CuP4, film with its surfaces parallel to the (010) planes, ca. 7 Å thick, outermost phosphorus exchanged for arsenic / BEEF-vdW / electronic density of states near the Fermi level (within about 0.2 eV) 0.390 states/eV per atom